DFT results

Compound; Space group; System; Theory; Remark; Result
NF₃ adsorbed on Cl-terminated Ge(100)-(2×1) with one Cl per dimer atom; -; not dissociated, surface concentration 0.78E14 cm-2; HSE06-D3//r2SCAN+rVV10; "not checked against measurements; at best metastable, as a reacted form is lower in r2SCAN+rVV10"; E_ad (negative values indicate attraction to the surface) -0.11 eV
a-InGaZnO₄ obtained at a quenching rate of 3 K ps⁻¹; -; O atom (bonded to 2 In and 2 Ga at 2.01 to 2.34 Å), melt-quench model no. 8, without defects; r2SCAN with semicore states; "such values missed their lab check; a learned potential made the glass"; ¹⁷O NMR quadrupolar coupling parameter C_Q -1.78 MHz
NiP (nickel monophosphide); Pbca, orthorhombic; after r2SCAN structural relaxation, unit cell with a < c < b; DFT-HSE06; -; ⟨v_F⟩ 4.73 ×10⁵ m/s
the aqueous cleavage of the Ge-O bond of Ge(OH)2F-OGe(OH)3 (a cluster model of GeO2) by F⁻; -; 3 further explicit waters, etchant at 1 mol/L, associative path; ωB97M-V/SMD//B3LYP-D4; this method missed its lab check; "electronic energy of the pre-reaction complex with respect to the separated reactants -85.8 kJ mol⁻¹; electronic energy of the first transition state (Ge-F bond formation) relative to the separated reactants -83.3 kJ mol⁻¹; electronic energy ΔE of the first intermediate (an adduct) with the separated reactants as zero -123.9 kJ mol⁻¹; ΔE‡_elec (separated reactants → TS2, Ge–O bond formation) -83.7 kJ mol⁻¹; electronic energy of the adduct intermediate IM2 with respect to the separated reactants -102.5 kJ mol⁻¹; relative electronic energy of TS3 (transfer of 2 H, separated reactants = 0) -65.4 kJ mol⁻¹"
NiAl(110) surface carrying 8.7 adsorbed sulfur atoms per nm², with no adsorbates beforehand; -; lateral cell area of 0.92 nm²; r2SCAN+rVV10; "a rebuilt layer, which a real surface needn't reach; this method missed its lab check on level shifts"; "φ 5.57 eV; work function change relative to the unmodified surface 0.70 eV"
clean W(110) surface; -; "reaction Ru(tmm)(CO)3 → C7H5O3Ru* + H* (by C-H scission; Ru(tmm)(CO)3 = tricarbonyl(trimethylenemethane)ruthenium) at a full inhibitor layer of trimethoxy(propyl)silane (bound by Si(nPr)(OMe)3 → SiC5H13O2* + CH2O* + ½ H2; 2.0 per nm²), lateral cell area: 1.48 nm²"; optB88-vdW//r2SCAN+rVV10; "not checked against measurements; an unconfirmed saddle; the inhibitors move aside, over an unknown barrier"; "E_TS relative to the separated reactants 1.20 eV; activation barrier relative to the adsorbed state 2.05 eV; TS energy on the inhibited surface relative to that on the uninhibited surface, each at its best site 5.79 eV"
single Pt atom adsorbed on the pristine β-Mo₂N(001) surface; -; -; RPBE; the same calculation in r2SCAN+rVV10 missed its lab check on metal adatoms; ΔE_ads from the free atom (negative = exothermic) -5.130 eV
cleavage of the Si-N bond in SiF₃-N(SiH₃)₂ (Si3N4 cluster model) by aqueous HF in the presence of acetic acid; -; explicit solvation by 3 extra waters, 1 molar etchant in preassociated form, associative channel; ωB97M-V/C-PCM//B3LYP-D4; "this method missed its lab check; in ωB97M-V/SMD it lies below a neighboring minimum, so is no barrier from that side"; free energy of the H-transfer transition state TS4 relative to the isolated reactants at 25 °C -16.5 kJ mol⁻¹
IrGa₂ intermetallic; Cmcm, orthorhombic; after r2SCAN structural relaxation, unit cell with a < c < b; LAK; -; ⟨v_F⟩ 9.08 ×10⁵ m/s
Si(111), with one H on each top Si atom, after replacing 5.2 H per nm² by I; -; 1.15 nm² cell; RPBE//r2SCAN+rVV10; r2SCAN+rVV10 missed its lab check on level shifts; change in vacuum level on surface modification, aligned to the potential in the slab interior 0.32 eV
wurtzite gallium nitride; P6₃mc, hexagonal; Er_Ga, neutral charge state; HSE06 (partly with r2SCAN force constants) + T-matrix; "not checked against measurements; from a small supercell, whose images affect the defect strongly"; frequency of resonant phonon scattering 2.6 THz
CH3C(CH2)(CH3)N adsorbed on Mo(110); -; -; optB88-vdW//rev-vdW-DF2; the same calculation in rev-vdW-DF2 missed its lab check; E_f [CH₄(g)/NH₃(g)/H₂(g) reference] 1.10 eV
layered hexagonal Al₀.₆₇Sc₀.₃₃N doped with 16.7 cat% Ga, held flat; -; in-plane lattice fixed to that of wurtzite (0001) at +3% biaxial strain, one Al₂₄Sc₁₆Ga₈N₄₈ special quasirandom structure; r2SCAN+rVV10; not checked against measurements; energy relative to the wurtzite film 105.8 meV per formula unit
ScF3(100) at its fivefold site; -; reaction Sc* + F* + SiI4(g) → ScI* + SiFI3(g) at a top Sc atom (originally bonded to 5 F), 1.62 nm² cell; HSE06-D3(BJ)//r2SCAN+rVV10; not checked against measurements; reaction energy ΔE for taking up the ligand -0.48 eV
TiN (100), bare; -; reaction Si2Cl6 → SiCl3* + SiCl3*, 1.16 nm² slab cell, gas phase at 10 Pa; transition-state theory on rev-vdW-DF2//r2SCAN+rVV10; "this method missed its lab check on sticking probabilities; the adsorbed molecule has a nearly broken bond; with estimated vibrations"; "Arrhenius parameter E_a for the rate constant from the adsorbed state at 250 °C 0.60 eV; log10 of the rate constant from the adsorbed state in s⁻¹ at 250 °C 7.1; log10 of forward reaction events per site per second at 250 °C, disregarding the reverse reaction 4.1"
3C-silicon carbide; F4̄3m, cubic; Au_Si, charge q = 0, 2S = 3, n_def = 1×10²⁰ cm⁻³; PBEsol (partly with r2SCAN force constants) + T-matrix and Boltzmann transport; "the same calculation in r2SCAN missed its lab check; leaves out scattering by the defect's spin or reorientation; from a small supercell, whose images affect the defect strongly"; "reduction in lattice thermal conductivity at 300 K 67 %; additional thermal resistivity at 300 K 4.1 m K/kW"
clean Ru(0001) surface; -; "reaction HfCp(NMe2)3 → C11H22HfN3* + H* (by C-H scission; HfCp(NMe2)3 = (cyclopentadienyl)tris(dimethylamido)hafnium) at a full inhibitor layer of hexafluoroacetylacetone (enol) (bound by Hhfac → C5HO2F6* + ½ H2; 2.5 per nm²), less one molecule per cell,, lateral cell area: 1.57 nm²"; optB88-vdW//r2SCAN+rVV10; not checked against measurements; "E_TS relative to the separated reactants -1.49 eV; activation barrier relative to the adsorbed state 0.80 eV; TS energy on the inhibited surface relative to that on the uninhibited surface, each at its best site 0.68 eV"
S substituting for Ti at the metastable form of the coincidence interface of C54 TiSi2(001) with N-terminated TiN(111); -; one solute in every 1.38 nm², 7:19 surface cells coincident, 4.2° twist, TiN lattice strained by -3.1% and -3.6%, axes ordered from a (shortest) to c (longest); RPBE; "not checked against measurements; an idealized interface, with no sites tried inside the TiN; the clean interface may be only metastable; the solute relaxes over 1 Å off that site"; lowest segregation energy, referenced to a substitutional site in bulk TiSi₂ (negative values favour segregation) -2.33 eV
cubic aluminum phosphide; -; F_P, within the RTA at T = 300 K, neutral vacancy-interstitial-type complex with fluorine off-center, concentration 1x10^20 cm^-3; PBEsol (partly with r2SCAN force constants) + T-matrix and Boltzmann transport; the same calculation in r2SCAN missed its lab check; "frequency up to which the spectral thermal conductivity integrates to 50% of κ_lat 1.7 THz; phonon mean free path at 50% cumulative thermal conductivity 300 nm"
lone rhodium adatom at a B step on Rh(111) whose edge has tungsten in every second site; -; -; transition-state theory on r2SCAN+rVV10 with PBEsol's prefactor; "this method missed its lab check on barriers; the slab's magnetism may be an artefact; the added element's arrangement is assumed; the prefactor is assumed, and may be tenfold off"; "interlayer mass-transport rate per path, exchange mechanism, downward, at 25 °C 5700 s⁻¹; interlayer mass-transport rate per path, exchange mechanism, downward, at 100 °C 310000 s⁻¹; interlayer mass-transport rate per path, exchange mechanism, downward, at 250 °C 3e+07 s⁻¹; interlayer mass-transport rate per path, exchange mechanism, downward, at 400 °C 3.7e+08 s⁻¹"
Ti-site-substituted SrTiO₃ in the perovskite structure (6 Zr per 8 f.u.); -; one quasi-random atomic arrangement, lattice vectors frozen at their stress-free values, symmetry P21, pseudo-cubic axes a, b, c from shortest to longest, one domain at 0 K; DFT (LDA); "the same calculation in r2SCAN+rVV10 missed its lab check; the cell is polar, so this may be a frozen ferroelectric's response; omits the quantum motion that keeps real SrTiO3 non-polar"; "Tr(ε_static)/3 43.9; total (electronic + ionic) dielectric constant along a 51.6; static relative permittivity along the b axis 44.8; static dielectric constant along c 35.4"
post-reaction complex for the gas-phase ligand metathesis CoCl₂ + Al(CH₃)₃ → Co(CH₃)Cl + Al(CH₃)₂Cl; -; quartet state; PW6B95-D3(BJ)//ωB97X-D3(BJ); not checked against measurements; enthalpy relative to the separated reactants at 298 K -153.3 kJ mol⁻¹
SrO in the rock-salt structure; -; stress-free, space group Fm-3m, pseudocubic axes a ≤ b ≤ c; DFT-PBEsol; the same calculation in r2SCAN+rVV10 missed its lab check; "frequency of the soft mode polarized along a 203 cm-1; soft-mode frequency along the b axis 203 cm-1; soft-mode frequency (E ∥ c) 203 cm-1; fractional soft-mode contribution to ε_ion along a 1; fraction of the b-axis ionic permittivity due to the soft mode 1; relative contribution of the soft mode to the lattice dielectric constant along c 1"
gaseous RhFCl2; -; name: dichlorofluororhodium; ωB97M-V//ωB97X-D3(BJ); -; "singlet energy relative to the triplet (without ZPE) 0.17 eV; ΔE_el(triplet → quintet) 0.53 eV"
alpha-quartz SiO₂(0001) bearing 9.7 geminal silanol groups per square nanometer; -; "Hf atom (in C11H25HfN3; bonded to 3 N and 5 C, and to O of the surface) of reacted HfCp(NMe2)3 (turned into C11H25HfN3 (with H2 from the slab, on O)), surface concentration Γ = 0.70 nm⁻²"; HSE06 ΔSCF on r2SCAN+rVV10 geometries; "its lab check passed, but had no case like this; its calibration, in a metal, may not carry over; other products may be lower; less sure for a transition metal in a compound"; Hf 4f7/2 XPS binding energy referred to the vacuum level of the surface before adsorption and calibrated to a single measured peak 22.22 eV
aqueous [Ce(C5H7O2)(H2O)7]²⁺; -; "tricapped trigonal prismatic, doublet, ligand bound by 2 carbonyl O; ligand, in any protonation state: acetylacetonate"; B3LYP-D4/C-PCM with no outer waters; -; harmonic wavenumber of the highest-frequency mode 3842 cm-1
Mn4 cluster adsorbed on clean AlN(101̄0); -; most stable flat-lying geometry; r2SCAN+rVV10; "its magnetic state differs between methods; the flat form isn't level"; "closest Mn···Mn contact within the cluster 2.59 Å; shortest interatomic distance to N in the surface 1.99 Å; total Bader charge of the cluster 1.02 e; m_s of the cluster (Hirshfeld, net) 9.8 Bohr magnetons; cluster–substrate binding energy excluding the relaxation of the detached cluster (positive = bound) 7.82 eV"
one H2 molecule on free-standing pristine monolayer 1H-TaS2; -; -; rev-vdW-DF2; "r2SCAN+rVV10 missed its lab check on the few such cases measured; one such state, which may not be the lowest"; energy relative to the free gas (dissociated and chemisorbed) -0.95 eV
the gas-phase reaction ZrCl4(PMe3) → ZrCl4 + PMe3; -; -; r2SCAN-D4//PBE0-D3(BJ); not checked against measurements; bond dissociation enthalpy (BDE) at 298 K 96.2 kJ mol⁻¹
TiC (titanium carbide); Fm3̄m, cubic; Si impurity, Δμ_i ≤ 0 and vacancy E_f ≥ 0 as the only bounds on the rich limits, no limits from other compounds; DFT-r2SCAN; not checked against measurements; "equilibrium E_a for interstitial diffusion from the ground-state site, Ti-rich 5.20 eV; equilibrium E_a for interstitial diffusion from the ground-state site, C-rich 5.60 eV"
gas-phase EI fragmentation pathway GeH₂Br₂ + e⁻ → GeH₂Br + Br⁺ + 2e⁻; -; -; B2GP-PLYP-D3(BJ)//ωB97X-D3(BJ); not checked against measurements; E_th (thermochemical, 0 K) 15.10 eV
aqueous [Ga(C2H3N3)(H2O)5]³⁺; -; "octahedral, singlet, ligand bound by 1 ring N, protonated at ring N; ligand, in any protonation state: 1,2,4-triazole"; ωB97M-V/SMD//B3LYP-D4 with no outer waters; -; "Ga–N(ring) Wiberg bond index 0.48; lowest Wiberg index between gallium and an aqua ligand 0.39; highest Wiberg bond index (WBI) between Ga and a coordinated water molecule 0.40"